{"compound": "Co", "space_group": "Fm-3m", "system": "interstitial Br, ferromagnetic, most stable site, Br next to 6 Co, host Co displaced off the lattice sites", "method": "RPBE", "lowest of the three local vibrational mode energies of Br (host atoms fixed) [meV]": 25, "energy quantum of the second-highest of the three localised bromine vibrations with the host held fixed [meV]": 25, "energy of the highest of the three local vibrational modes of Br in a frozen host lattice [meV]": 32}
{"compound": "RuAl", "space_group": "Pm-3m", "system": "Br migration by the interstitial mechanism, at the highest saddle for diffusion in three dimensions, Br next to 4 Ru and 4 Al, host Ru displaced off the lattice sites", "method": "r2SCAN", "lower vibrational energy ħω of Br perpendicular to the migration path (host atoms fixed) [meV]": 24, "higher Br vibrational frequency ħω normal to the jump path in a rigid host lattice [meV]": 39}
{"compound": "platinum dialuminide", "space_group": "Fm-3m", "system": "Br bound to the Al vacancy, Br coordination: 4 Pt + 6 Al", "method": "r2SCAN", "lowest of the three local vibrational mode energies of Br (host atoms fixed) [meV]": 15, "energy quantum of the second-highest of the three localised bromine vibrations with the host held fixed [meV]": 15, "energy of the highest of the three local vibrational modes of Br in a frozen host lattice [meV]": 15}